When HfSnO₄ in P2₁/m ((010) biaxial strain, ε = -1%) is calculated with GGA-PBEsol, the directional harmonic mean hole mass ⟨1/mh*⟩⁻¹ is 1.993 m_e, the energy relative to the unstrained structure is 2.220 meV/atom and the mean in-plane stress (negative in compression) is -2.829 GPa.
We ran r2SCAN meta-GGA on SrPbTi₂O₆ in P4/mmm ((001) biaxial strain, ε = -2%) and found that its directional harmonic mean hole mass ⟨1/mh*⟩⁻¹ is 0.781 m_e, its energy relative to the unstrained structure is 12.32 meV/atom and its mean in-plane stress (negative in compression) is -8.210 GPa.
We ran DFT-LDA on Cs₂In₂Br₃F₃ in R3m ((0001) biaxial strain, ε = +3.6%) and found that its directional harmonic mean hole mass ⟨1/mh*⟩⁻¹ is 1.285 m_e, its energy relative to the unstrained structure is 9.087 meV/atom and its mean in-plane stress (negative in compression) is 1.465 GPa.
We ran DFT-LDA on NaHgAs3O6 in R3 (remark: doubtful) and found that its directional harmonic mean hole mass ⟨1/mh*⟩⁻¹ is 1.018 m_e.
We ran GGA-PBEsol on GeSi₁₃ in Cm ((001) biaxial strain, ε = -1.5%) (remark: doubtful: the gap is so narrow that the bands may be inverted) and found that its directional harmonic mean hole mass ⟨1/mh*⟩⁻¹ is 0.212 m_e.
When CsScCl₄ in P4₂/nmc ((001) biaxial strain, ε = -2%) is calculated with rev-vdW-DF2, the directional harmonic mean hole mass ⟨1/mh*⟩⁻¹ is 1.907 m_e.
We ran revPBE on In3AlO6 in R3 (+1.6% biaxial strain in the (0001) plane) and found that its directional harmonic mean hole mass ⟨1/mh*⟩⁻¹ is 2.907 m_e.
When lead zirconate titanate 50/50 in P4/mmm is calculated with DFT-LDA, the directional harmonic mean hole mass ⟨1/mh*⟩⁻¹ is 0.417 m_e.
When rock-salt AgCl in Fm-3m (+1% biaxial strain in the (001) plane) is calculated with GGA-PBEsol, the directional harmonic mean hole mass ⟨1/mh*⟩⁻¹ is 0.589 m_e.
When Zn2SnHfO6 in R3 is calculated with GGA-PBE (remark: doubtful), the directional harmonic mean hole mass ⟨1/mh*⟩⁻¹ is 4.828 m_e.
We ran r2SCAN meta-GGA on CaLaAlO4 in I4mm and found that its directional harmonic mean hole mass ⟨1/mh*⟩⁻¹ is 1.393 m_e.
We ran GGA-PBEsol on GaAlO₃ in R3c and found that its directional harmonic mean hole mass ⟨1/mh*⟩⁻¹ is 1.478 m_e.
We ran TASK on 2H-gallium(III) phosphide (under uniaxial strain of +1.5% in the [11̄00] direction, other dimensions fixed) and found that its directional harmonic mean hole mass ⟨1/mh*⟩⁻¹ is 0.326 m_e. Measurements on unstrained GaP (F-43m) find a hole mass of 0.6 m_e (single value).
When BaCaLuAsO6 in P42/mmc (+2% biaxial strain in the (001) plane) is calculated with PBE+D3 (remark: doubtful), the directional harmonic mean hole mass ⟨1/mh*⟩⁻¹ is 1.499 m_e.
When LuMgAlC₂ in P4̄m2 is calculated with optB88-vdW, the directional harmonic mean hole mass ⟨1/mh*⟩⁻¹ is 0.697 m_e.
We ran GGA-PBE on tetragonal barium titanium oxide in P4mm (uniaxially strained by +0.5% along [100]) (remark: doubtful) and found that its directional harmonic mean hole mass ⟨1/mh*⟩⁻¹ is 1.271 m_e.